We ran GGA-PBEsol on CsErS2 (R-3m) (biaxial ε_∥ = +2.4%, (0001) plane) and found that its lattice strain perpendicular to the (0001) planes is -1.443 %. We ran GGA-PBEsol on La3Se2SF3 (R32) (fixed Y3Se2SF3 cell) and found that its softest optical mode frequency at q = 0 (negative if unstable) is 95.59 cm-1. We ran GGA-PBEsol on GeSi10C (P3m1) (biaxial ε_∥ = -1%, (0001) plane) (remark: without LO-TO splitting) and found that its highest phonon wavenumber at q = 0 (without LO–TO splitting) is 719 cm-1. When Cr3Si-type V3As is calculated with GGA-PBEsol, the heat of formation is -0.52 eV per atom.